DFT results

DFT-PBEsol gives TiSi2 (Strukturbericht C54), (101) twin boundary, C on Si site (one solute atom per 0.80 nm², with a the shortest axis and c the longest) (remark: not checked against measurements; the solute relaxes over 1 Å off that site) a segregation energy from a substitutional site in bulk TiSi2 (negative if bound) (most stable site) of -1.52 eV.
DFT-PBEsol predicts that B substituting for Si at the metastable form of the coincidence interface of C54 TiSi2(001) with N-terminated wurtzite AlN(000-1) (one solute atom per 0.79 nm², matched at 4:9 surface cells, rotated by 0.1°, AlN strained by 2.5% and 1.9%, with a the shortest axis and c the longest) (remark: not checked against measurements; an idealized interface, with no sites tried inside the AlN; the clean interface may be only metastable) has a segregation energy from a substitutional site in bulk TiSi2 (negative if bound) (most stable site) of -1.20 eV.
DFT-r2SCAN gives Sb_Si at the coherent C54-TiSi2(001)/O-terminated SiO2(0001) (α-quartz) interface (one solute atom per 0.59 nm², matched at 1:1 surface cells, rotated by 0.1°, SiO2 strained by -2.9% and -3.4%, with a the shortest axis and c the longest) (remark: not checked against measurements; an idealized interface, with no sites tried inside the SiO2) a segregation energy from a substitutional site in bulk TiSi2 (negative if bound) (most stable site) of -1.07 eV.
rev-vdW-DF2 predicts that Cl substituting for Ti at the coincidence interface of C54 TiSi2(001) with two sheets of graphene (one solute atom per 0.59 nm², matched at 1:4 surface cells, rotated by 0.1°, graphene strained by -2.8% and -3.4%, with a the shortest axis and c the longest) (remark: not checked against measurements; an idealized interface, with no sites tried inside the graphene; the solute relaxes over 1 Å off that site) has a segregation energy from a substitutional site in bulk TiSi2 (negative if bound) (most stable site) of -4.48 eV.
DFT-r2SCAN gives Cl substituting for Ti at the coincidence interface of C54 TiSi2(001) with Si-terminated 3C-SiC(111) (substituting for Ti 3.2 Å from the interface plane, one solute atom per 0.59 nm², matched at 3:7 surface cells, rotated by 10.7°, SiC strained by 1.6% and 1%, with a the shortest axis and c the longest) (remark: not checked against measurements; an idealized interface, with no sites tried inside the SiC; the two sides sheared, so it depends on the coverage; the solute relaxes over 1 Å off that site) a segregation energy from a substitutional site in bulk TiSi2 (negative if bound) of -1.64 eV.
DFT-r2SCAN predicts that As substituting for Si at the coincidence interface of C54 TiSi2(001) with Ru(0001) (substituting on the most compressed Si site, one solute atom per 0.79 nm², matched at 1:3 surface cells, rotated by 29.9°, Ru strained by 2% and 1.4%, with a the shortest axis and c the longest) (remark: not checked against measurements; an idealized interface, with no sites tried inside the Ru) has a segregation energy from a substitutional site in bulk TiSi2 (negative if bound) of 0.49 eV.
RPBE predicts that As substituting for Si at the coincidence interface of C54 TiSi2(001) with bcc Ta(110) (one solute atom per 1.18 nm², matched at 6:15 surface cells, rotated by 10.7°, Ta strained by 1.6% and 0.2%, with a the shortest axis and c the longest) (remark: not checked against measurements; an idealized interface, with no sites tried inside the Ta) has a segregation energy from a substitutional site in bulk TiSi2 (negative if bound) (most stable site) of -0.32 eV.